Crystal & Case & Method & Remark & Reaction threshold energy from thermochemistry at 0 K [eV] \\
\hline
dissociation of an isolated PFBr molecule into PBr and F⁻ upon capture of a free electron & - & CCSD(T)//ωB97X-D3(BJ) & not checked against measurements & 1.38 \\
dissociation of an isolated TeH(SH) molecule into Te(SH) and H⁻ upon capture of a free electron & - & B2GP-PLYP-D3(BJ)//ωB97X-D3(BJ) & not checked against measurements & 1.96 \\
gas-phase reaction e + Co(SiCl$_3$)(CO)$_4$ → CO⁺ + Co(SiCl$_3$)(CO)$_3$ + 2e & - & r2SCAN-D4//ωB97X-D3(BJ) & not checked against measurements; the double hybrid and the other functionals disagree & 15.56 \\
dissociation of an isolated NbI$_5$ molecule into NbI$_4$ and I⁻ upon capture of a free electron & - & r2SCAN-D4//ωB97X-D3(BJ) & not checked against measurements & -1.55 \\
the gas-phase ion-pair formation e⁻ + Mo(CO)(CNMe) → Mo(CNMe)⁻ + CO⁺ + e⁻ & CNMe: methyl isocyanide & PBE0-D3(BJ)//ωB97X-D3(BJ) & not checked against measurements; a ground state's spin is unsure & 14.97 \\
the gas-phase dissociative ionization e⁻ + Hf(NMe2)(OMe) → Hf(NMe2)⁺ + OCH3 + 2 e⁻ & - & B2GP-PLYP-D3(BJ)//ωB97X-D3(BJ) & not checked against measurements & 11.06 \\
gas-phase dissociative electron attachment e⁻ + ZnEt(OEt) → ZnEt + OEt⁻ & - & B2GP-PLYP-D3(BJ)//ωB97X-D3(BJ) & not checked against measurements & 2.07 \\
the gas-phase ion-pair formation e⁻ + HfMeF3 → HfF3⁺ + CH3⁻ + e⁻ & - & ωB97M-V//ωB97X-D3(BJ) & not checked against measurements & 11.44 \\
gas-phase dissociative ionization e⁻ + TiCl3(OSiMe3) → TiCl2(OSiMe3) + Cl⁺ + 2 e⁻ & - & r2SCAN-D4//ωB97X-D3(BJ) & not checked against measurements & 17.32 \\
the gas-phase dissociative electron attachment e⁻ + SnCl(OMe) → SnCl⁻ + OCH3 & - & CCSD(T)//ωB97X-D3(BJ) & not checked against measurements & 2.17 \\
the gas-phase dissociative electron attachment e⁻ + RhMeCl2 → RhCl2⁻ + CH3 & - & ωB97M-V//ωB97X-D3(BJ) & not checked against measurements; a ground state's spin is unsure & -1.53 \\
gas-phase ion-pair dissociation e⁻ + RhCl(CO) → Rh(CO)⁺ + Cl⁻ + e⁻ & - & B2GP-PLYP-D3(BJ)//ωB97X-D3(BJ) & not checked against measurements; a ground state's spin is unsure & 7.62 \\
the gas-phase ion-pair formation e⁻ + CFClBr2 → CFClBr⁺ + Br⁻ + e⁻ & - & ωB97M-V//ωB97X-D3(BJ) & not checked against measurements & 7.26 \\
gas-phase dissociative ionization e⁻ + MoOCl(OtBu) → MoO(OtBu) + Cl⁺ + 2 e⁻ & - & B2GP-PLYP-D3(BJ)//ωB97X-D3(BJ) & not checked against measurements & 17.27 \\
gas-phase electron-impact dissociative ionization e + InH$_2$ → InH⁺ + H + 2e & - & CCSD(T)//ωB97X-D3(BJ) & not checked against measurements & 9.40 \\
gas-phase dissociative electron attachment e⁻ + InMe(NEt2) → InMe⁻ + NEt2 & - & ωB97M-V//ωB97X-D3(BJ) & not checked against measurements & 0.91 \\
process e⁻ + AlCl(SH) → AlCl⁻ + SH (DEA, gas phase) & - & CCSD(T)//ωB97X-D3(BJ) & not checked against measurements & 1.83 \\
the gas-phase ion-pair formation e⁻ + GeH3(OH) → GeH3⁺ + OH⁻ + e⁻ & - & r2SCAN-D4//ωB97X-D3(BJ) & not checked against measurements & 10.60 \\
gas-phase dissociative ionization e⁻ + ZrCl(NMe2) → Zr(NMe2) + Cl⁺ + 2 e⁻ & - & ωB97M-V//ωB97X-D3(BJ) & not checked against measurements; a ground state's spin is unsure & 18.16 \\
process e⁻ + Co(NH$_2$)$_2$ → Co(NH$_2$)⁻ + NH$_2$ (DEA, gas phase) & - & ωB97M-V//ωB97X-D3(BJ) & not checked against measurements & 2.61 \\
gas-phase dissociative ionization e⁻ + MoCl5(SMe) → MoCl5⁺ + SMe + 2 e⁻ & - & r2SCAN-D4//ωB97X-D3(BJ) & not checked against measurements & 9.72 \\
dissociative electron attachment to gas-phase CrO$_2$(NH$_2$)$_2$ yielding CrO(NH$_2$)$_2$⁻ + O & - & CCSD(T)//ωB97X-D3(BJ) & not checked against measurements; a large triples correction; a structure keeps a stray imaginary mode & 4.09 \\
gas-phase dissociative electron attachment e⁻ + AcOEt → CH3C(O)OCH2 + CH3⁻ & parent molecule: ethyl acetate & r2SCAN-D4//ωB97X-D3(BJ) & not checked against measurements; a structure keeps a stray imaginary mode & 3.55 \\
reaction YCl$_3$(PH$_3$)(g) + e⁻ → YCl$_3$⁻(g) + PH$_3$⁺(g) + e⁻ & - & r2SCAN-D4//ωB97X-D3(BJ) & not checked against measurements & 8.93 \\
dissociation of an isolated WOS molecule into WO and S⁻ upon capture of a free electron & - & B2GP-PLYP-D3(BJ)//ωB97X-D3(BJ) & not checked against measurements; a ground state's spin is unsure & 2.94 \\
the gas-phase dissociative ionization e⁻ + ZrCpMe → ZrCp⁺ + CH3 + 2 e⁻ & - & PBE0-D3(BJ)//ωB97X-D3(BJ) & not checked against measurements & 8.40 \\
gas-phase electron-impact dissociative ionization e + BF(OH) → B(OH)⁺ + F + 2e & - & CCSD(T)//ωB97X-D3(BJ) & not checked against measurements & 14.74 \\
gas-phase dipolar dissociation e⁻ + Ga(OH) → Ga⁺ + OH⁻ + e⁻ & - & ωB97M-V//ωB97X-D3(BJ) & not checked against measurements & 8.86 \\
gas-phase electron-impact dissociative ionization e + CFBr$_3$ → CFBr$_2$⁺ + Br + 2e & - & ωB97M-V//ωB97X-D3(BJ) & - & 10.41 \\
the gas-phase ion-pair formation e⁻ + La(OMe)2 → La(OMe)⁺ + OCH3⁻ + e⁻ & - & B2GP-PLYP-D3(BJ)//ωB97X-D3(BJ) & not checked against measurements & 8.53 \\
gas-phase dissociative ionization e⁻ + AlMe(NEtMe) → Al(NEtMe)⁺ + CH3 + 2 e⁻ & - & B2GP-PLYP-D3(BJ)//ωB97X-D3(BJ) & not checked against measurements & 9.34 \\
the gas-phase ion-pair formation e⁻ + c-C4F8 → c-C4F7⁺ + F⁻ + e⁻ & parent molecule: octafluorocyclobutane & PBE0-D3(BJ)//ωB97X-D3(BJ) & not checked against measurements & 11.64 \\